With DFT (PBEsol), we obtain for a (001) slab of lautite (CuAsS) (5.4-Å-thick slab) (remark: doubtful) an electron work function of 4.76 eV.
With DFT-LDA, we obtain for the (100) surface of HfTaSi4 (space group Pmma) (7.2 Å film) an electron work function of 4.60 eV.